First-principles data

BeZnSi2As4 in I-42m
functional: hybrid DFT (HSE06)
calculated electronic band gap: 1.2 eV

V5Se2 in I4/mmm, No. 139, [100], [001] shear strain component = +1.5%
functional: HSE12
calculated electronic band gap: 0.0 eV